DFT results

Task: estimate the rev-vdW-DF2 result for Ga2B2N3Sb (R3m, No. 160).
Answer: density of states within about 0.4 eV of the Fermi level 0.108 states/eV per atom

Q: What does r²SCAN+D3(BJ) give for VZrTe4 (P-3m1, No. 164) ((2,2) superlattice)?
A: The density of states within about 0.4 eV of the Fermi level is 0.560 states/eV per atom, the spin polarisation near the Fermi level is 54.49 % and the largest spin moment on one atom is 1.725 μB.

Q: What does HSE12s+SOC give for ordered Hf0.5Ti0.5In0.5Al0.5 (P4mm, No. 99)?
A: The density of states within about 0.4 eV of the Fermi level is 0.568 states/eV per atom.

Task: estimate the HISS result for Sc3Ru2Co (P4/mmm).
Answer: density of states within about 0.4 eV of the Fermi level 0.372 states/eV per atom

Task: estimate the r2SCAN result for CoLa2Ba (R3m, No. 160).
Answer: density of states within about 0.4 eV of the Fermi level 1.004 states/eV per atom

Task: estimate the MGGAC result for ordered BaZn2Si1.5Ge0.5 (Amm2, No. 38).
Answer: density of states within about 0.4 eV of the Fermi level 0.142 states/eV per atom

Q: What does OFR2 give for Ga3LiCa (I-4m2, No. 119)?
A: The density of states within about 0.4 eV of the Fermi level is 0.349 states/eV per atom.

Task: estimate the PBEsol result for GaCo2Nb2 (P4/mbm, No. 127).
Answer: density of states within about 0.4 eV of the Fermi level 0.634 states/eV per atom

Q: What does MS1 give for TiIr2 (C2/m)?
A: The density of states within about 0.4 eV of the Fermi level is 0.566 states/eV per atom.

Task: estimate the LDA result for ordered Hf0.25Zr0.25Ti0.5N (P2/m, No. 10).
Answer: density of states within about 0.4 eV of the Fermi level 0.396 states/eV per atom

Task: estimate the MS0 result for Ni2Ir3 (R-3m, No. 166).
Answer: density of states within about 0.4 eV of the Fermi level 0.815 states/eV per atom, spin polarisation near the Fermi level 8.07 % and largest spin moment on one atom 0.851 μB

Q: What does PBEsol give for Mn3Ni (P-6m2)?
A: The density of states within about 0.4 eV of the Fermi level is 1.428 states/eV per atom.

Task: estimate the optB86b-vdW result for PbPt5 (Cmmm, No. 65).
Answer: density of states within about 0.4 eV of the Fermi level 0.864 states/eV per atom

Q: What does WC give for silver indium sulfide (AgInS2) (R-3m, No. 166) (remark: doubtful: the average over energy may be far from the value at the Fermi level itself, and can even change the other way)?
A: The density of states within about 0.4 eV of the Fermi level is 0.260 states/eV per atom.

Q: What does r²SCAN+rVV10 give for rhombohedral nickel carbide (remark: doubtful: the average over energy may be far from the value at the Fermi level itself, and can even change the other way)?
A: The density of states within about 0.4 eV of the Fermi level is 0.585 states/eV per atom.

Q: What does TM give for CaMgLa2Ga8 (P-4m2) (2 + 2 superlattice)?
A: The density of states within about 0.4 eV of the Fermi level is 0.535 states/eV per atom.

Q: What does HSE06 give for MgMoTiC (P6_3mc, No. 186)?
A: The density of states within about 0.4 eV of the Fermi level is 0.465 states/eV per atom.

Task: estimate the LDA result for ordered MnCo2Si0.5Ge0.5 (P4/mmm, No. 123) ((1,1) superlattice).
Answer: density of states within about 0.4 eV of the Fermi level 0.510 states/eV per atom, spin polarisation near the Fermi level 19.46 %, shear modulus (Hill average) 112.5 GPa, Young's modulus (Hill average) 294.2 GPa, largest spin moment on one atom 2.963 μB and magnetocrystalline anisotropy (positive for an easy axis) 0.003 meV/atom

Task: estimate the r2SCAN result for RuPd (P-3m1, No. 164) ((4,4) superlattice).
Answer: density of states within about 0.4 eV of the Fermi level 1.190 states/eV per atom

Q: What does r2SCAN give for HfTiFe4Al2 (P4/mmm) (1 + 1 superlattice)?
A: The density of states within about 0.4 eV of the Fermi level is 0.809 states/eV per atom, the spin polarisation near the Fermi level is -78.60 % and the largest spin moment on one atom is 0.699 μB.

Q: What does HSEsol give for AlB2-type niobium diboride?
A: The density of states within about 0.4 eV of the Fermi level is 0.286 states/eV per atom.

Task: estimate the LDA result for Hf3Zr3Pt4Ni2 (Pm) (1 + 1 superlattice).
Answer: density of states within about 0.4 eV of the Fermi level 0.740 states/eV per atom

Q: What does PBEsol give for Ga2AuCuLa (I-4m2, No. 119)?
A: The density of states within about 0.4 eV of the Fermi level is 0.587 states/eV per atom.

Q: What does PBEsol give for Co3Ru3Al5Ge (Cmm2) (1 + 1 superlattice)?
A: The density of states within about 0.4 eV of the Fermi level is 0.534 states/eV per atom.

Task: estimate the WC result for PtAlIn (P4/nmm) (1 + 1 superlattice).
Answer: density of states within about 0.4 eV of the Fermi level 0.381 states/eV per atom

Task: estimate the r2SCAN result for Ir3Mo (P6_3/mmc, No. 194).
Answer: density of states within about 0.4 eV of the Fermi level 0.617 states/eV per atom

Task: estimate the HSE06 result for Au4Pd4PtBa3 (P2, No. 3) ((2,2) superlattice).
Answer: density of states within about 0.4 eV of the Fermi level 0.242 states/eV per atom

Q: What does HSE06+D3(BJ) give for TaNbS4 (P3m1) (2 + 2 superlattice)?
A: The density of states within about 0.4 eV of the Fermi level is 0.433 states/eV per atom.

Task: estimate the LAK result for Al2Ag2La (I4/mmm, No. 139).
Answer: density of states within about 0.4 eV of the Fermi level 0.562 states/eV per atom

Task: estimate the r²SCAN+SOC result for Mo5Nb (C2/m, No. 12).
Answer: density of states within about 0.4 eV of the Fermi level 0.514 states/eV per atom

Task: estimate the r²SCAN-L result for Zr6SnPb (P-3m1) (2 + 2 superlattice).
Answer: density of states within about 0.4 eV of the Fermi level 0.980 states/eV per atom

Task: estimate the OFR2 result for Cu4PtNiLa2 (Pm, No. 6) ((1,1) superlattice).
Answer: density of states within about 0.4 eV of the Fermi level 0.524 states/eV per atom